| compound | case | functional | remark | result |
|---|---|---|---|---|
| clean W(110) surface | reaction ethanedithiol → C2H5S2* + H* (ethanedithiol = 1,2-ethanedithiol), surface cell area 1.13 nm² | r2SCAN+rVV10 | not checked against measurements | reaction energy (from the separated reactants to the adsorbed products) -4.94 eV |
| the reaction Al(CH3CH(CH2)CH3)3Br* → Al(CH3CH(CH2)CH3)2Br* + CH3CH(CH2)CH3* on Al-terminated Al3Ti(110) | - | optB88-vdW//rev-vdW-DF2 | this method puts whole depositions too far uphill | reaction energy (each species adsorbed separately) -0.13 eV |
| CH3NC(CH3)NC(ads) → CH2NC(CH3)NC(ads) + H(ads) on the Ru(10-15) surface | - | r2SCAN+rVV10//rev-vdW-DF2 | not checked against measurements | reaction energy (each species adsorbed separately) -0.49 eV |
| amorphous Si3N4 with 4.3 NH2 and 4.3 NH per nm² | etch step (*N)SiF3 + HF(g) + NH3(g) → *NH + NH3(g) + SiF4(g) (HF breaking the last Si-N back bond, with NH3 as the proton's relay; once the site has reacted with 2 HF; the site also has a dative bond to *NH2), at the Si that starts bonded to F at 1.61, F at 1.61, F at 1.63, N at 1.73 and N at 2.15 Å, whose 1.73 Å bond breaks, 1.16 nm² cell | RPBE//r2SCAN+rVV10 | not checked against measurements; its edge-sharing tetrahedra may be unusually reactive; one patch of a glass that a learned potential made; one site of one small amorphous model; the by-product is still bonded; the surface is metastable, as it has a lower form | reaction energy (from the separated reactants to the adsorbed products, before desorption) -1.07 eV; desorption energy of both gaseous products -0.02 eV |
| conversion of adsorbed TiBr4 and adsorbed SiCl3 into adsorbed TiBr3 and adsorbed SiBrCl3 on Si-terminated C54-TiSi2(111) | - | RPBE//rev-vdW-DF2 | this method puts whole depositions too far uphill | reaction energy (each species adsorbed separately) 0.19 eV |
| bare Mo(110) | reaction [C8H17S]* + MoCl5 → Cl* + [C8H17S]MoCl4* at a full inhibitor layer of 1-octanethiol (bound by OctSH → C8H17S* + ½ H2; 5.9 per nm²), 1.54 nm² cell | rev-vdW-DF2//r2SCAN+rVV10 | not checked against measurements; its electronic state is in doubt | reaction energy (from the separated reactants to the adsorbed products) -0.83 eV |
| AlH(acac)(ads) → AlH(ads) + acac(ads) on Ir(111) | acac: acetylacetonate | RPBE//rev-vdW-DF2 | this method puts whole depositions too far uphill | reaction energy (each species adsorbed separately) 2.36 eV |
| BPSG (Si28B6P4O75 model, Si:B:P = 14:3:2) | reaction Si-O + HF → Si-F + H-O of one molecule with one Si-O bond, breaking one 1.61 Å bond picked to give a low-energy product, where the target Si has 4 bonds to O and the outgoing O has 1 to B and 1 to Si, meeting at 130° | rev-vdW-DF2 on r2SCAN+rVV10 geometries | the same calculation in r2SCAN+rVV10 missed its lab check on reaction energies; the glass is a bond-switching model | reaction energy (from the free gas and the empty glass, negative if favourable) -0.63 eV |
| bare Cu(111) | reaction HCOOH → CHO2* + H* (by C-H scission), 0.88 nm² cell | rev-vdW-DF2//r2SCAN+rVV10 | not checked against measurements | reaction energy (from the separated reactants to the adsorbed products) 0.03 eV |
| the reaction (CH3)3CNH2* → (CH3)3CNH* + H* on Si-terminated Mo3Si(110) | - | rev-vdW-DF2 | not checked against measurements | reaction energy (each species adsorbed separately) 0.10 eV |
| a-SiO2 with a surface OH coverage of 4.1 per nm² | reaction PhPO3H2 → C6H6O3P* + H* (by O-H scission, opening one of the surface's Si-O bonds; PhPO3H2 = phenylphosphonic acid), surface cell area 1.45 nm² | r2SCAN+rVV10 | not checked against measurements; one patch of a glass that a learned potential made; the slab has a lower form | reaction energy (from the separated reactants to the adsorbed products, with the surface annealed) -1.33 eV |
| surface step Si2H6(ads) → SiH3SiH2(ads) + H(ads) on CsCl-structured RuSi(110) with mixed Ru/Si termination | - | r2SCAN+rVV10//rev-vdW-DF2 | not checked against measurements; an adsorbate has partly split; a bond is so stretched that an adsorbate may be little more than its pieces | reaction energy (each species adsorbed separately) 0.19 eV |
| Si(001)-(2×1):H surface, apart from the reacting sites | reaction SiH2CH3* + H* → SiH2* + CH4(g) (elimination from an adsorbed fragment; the group's CH3 leaves with the other site's H) at the two atoms of one dimer (Si-SiH2CH3 and Si-H), 2.36 nm² supercell | ωB97M-V//r2SCAN+rVV10 | not checked against measurements | reaction energy (to the separated products, at the best site found) 1.29 eV |
| surface reaction Nb(CH3)3Cl2* + H* → Nb(CH3)3Cl* + HCl* on the Si-terminated NbSi2(10-12) surface | - | rev-vdW-DF2 | this method puts whole depositions too far uphill | reaction energy (each species adsorbed separately) 1.06 eV |